Computed values

PBEsol run on Mo3Te5Se, sheet (remark: doubtful: it includes the strain energy of another functional's geometry) finished: E_mix (reference: MoTe2 and MoSe2 sheets of the same type) = 6.565 meV per atom